DFT results

We ran PBE on the (11-20) surface of kotulskite (PdTe) (space group P63/mmc) (4.2 Å film) and found that its surface energy is 0.40 J/m2.
We ran PET-OMAD-S (machine-learned potential) on the NiCoGe2(010) surface (space group Pmc2_1, no. 26) (11.7 Å thin film) and found that its surface energy is 2.12 J/m2.
We ran MACE-MPA-0 (machine-learned potential) on the AlCu5(001) surface (space group P2/m, no. 10) (6.3 Å thin film) and found that its surface energy is 1.31 J/m2.
When the CoPtO2(11-20) surface (space group R-3m, no. 166) (5.6 Å thin film) is calculated with PW91 (remark: doubtful: it includes the strain energy of another functional's geometry), the surface energy is 1.70 J/m2.